Calculated properties

Crystal; Symmetry; Case; Functional; Remark; RPBE energy of N2 fragments coadsorbed on neighboring sites [eV]
NbRuP; Pnma; (210) surface; RPBE; on (210), nearest to P and Ru; -0.82